According to WC, AuCu₇ (Fm3̄m) has a density of states within about 0.2 eV of the Fermi level of 0.295 states/eV per atom, a shear modulus (Hill average) of 54.75 GPa, a Young's modulus (Hill average) of 148.2 GPa, an elastic constant C11 of 201.3 GPa, an elastic constant C12 of 152.0 GPa and an elastic constant C44 of 92.63 GPa.
At the SevenNet-l3i5 (machine-learned potential) level, Pt3Al4 (R-3m) (remark: without LO-TO splitting) shows a highest zone-center phonon frequency of 331 cm⁻¹.
According to r2SCAN+D4, C₂HgN₂Se₂ (C2/m) has a mean electron effective mass of 0.71 electron masses.
At the DFT-HSE06 level, K₂LaNb₅O₁₅ (P4/mbm) (ε_biax = -2.4% in the (001) plane) shows a mean electron effective mass of 0.70 electron masses.
At the DFT-r2SCAN level, CoNiAl₂ (P2₁/m) shows a mean distance from the Al site to its 12 nearest neighbours of 2.593 Å.
At the r2SCAN+rVV10 level, MgNiGaO₄ (Imma) (remark: doubtful: it includes the strain energy of another functional's geometry) shows a formation energy of -2.1 eV per atom.
At the DFT-r2SCAN level, ZrPd₂O₆ (P3̄1m) shows a formation energy of -1.5 eV per atom.
At the PET-MAD-S 1.6 (machine-learned potential) level, Sr₄Ag₃Ga (Pmm2) shows a formation energy of -0.3 eV per atom.